[r2SCAN, from the optical spectrum] rhombohedral NiFe3Dy2 [R-3m], wavelength: 633, thickness: 10: plasma energy of the free electrons = 3.49 eV
[r2SCAN+rVV10, from the optical spectrum] tetragonal InNi2Nd2 [P4/mbm]: plasma energy of the free electrons = 3.66 eV
[r2SCAN, from the optical spectrum] cubic Zn2La4O [Fd-3m]: plasma energy of the free electrons = 1.11 eV
[r2SCAN+rVV10, from the optical spectrum] cubic PaC [Fm-3m]: plasma energy of the free electrons = 5.76 eV
[r2SCAN+D4, from the optical spectrum] orthorhombic TaSe5 [Cmcm]: plasma energy of the free electrons = 3.51 eV
[r2SCAN, from the optical spectrum] orthorhombic Cu4Sc3Ge4 [Immm]: plasma energy of the free electrons = 3.13 eV
[r2SCAN+rVV10, from the optical spectrum] Y6TaO12 [R-3]: plasma energy of the free electrons = 0.72 eV
[r2SCAN, from the optical spectrum] orthorhombic RuNiCaB2 [Fdd2]: plasma energy of the free electrons = 2.28 eV
[r2SCAN, from the optical spectrum] ScIr3B2 [P6/mmm]: plasma energy of the free electrons = 3.96 eV
[r2SCAN+rVV10, from the optical spectrum] tetragonal Pd8Ge [I4/mmm]: plasma energy of the free electrons = 5.33 eV
[r2SCAN, from the optical spectrum] cubic Co7Fe9 [Pm-3m]: plasma energy of the free electrons = 6.57 eV
[r2SCAN, from the optical spectrum] orthorhombic Co6Fe5Ge [Immm]: plasma energy of the free electrons = 5.19 eV